{"formula": "hydroxylated m-HfO2(-111) with terminal and bridging OH coverages of 2.3 and 2.3 nm⁻²", "case": "C atom (bonded to N and 2 C; C-N 1.36 Å, C-C 1.40 to 1.41 Å) of intact adsorbed benzotriazole, coverage 0.76 × 10¹⁴ cm⁻²", "xc": "HSE06 ΔSCF on r²SCAN+rVV10 geometries", "remark": "not checked against measurements", "core-level C 1s binding-energy shift (relative to C bonded to N and 2 C in gaseous benzotriazole, 1.38, 1.40 and 1.41 Å from its heavy neighbours) [eV]": -0.19}
{"formula": "clean RuAl(110)", "case": "C atom (in C2H5; bonded to 3 H and C, and to Ru of the surface; one of 2 alike) of reacted GaEt3 (split into C2H5Ga (on Al and Ru) and 2 × C2H5 (on Ru)), coverage 1.00 × 10¹⁴ cm⁻²", "xc": "r²SCAN ΔSCF on r²SCAN+rVV10 geometries", "remark": "not checked against measurements; other products may be lower", "C 1s binding energy plus adsorbate-free surface work function, minus the 1s binding energy of C bonded to 3 H and C in gaseous triethylgallium [eV]": -0.30, "initial-state part of the C 1s shift (relative to C bonded to 3 H and C in gaseous GaEt3, after adding the adsorbate-free surface's work function) [eV]": 2.49, "final-state (screening) part of the C 1s shift (relative to C bonded to 3 H and C in gaseous GaEt3, after adding the adsorbate-free surface's work function) [eV]": -2.79}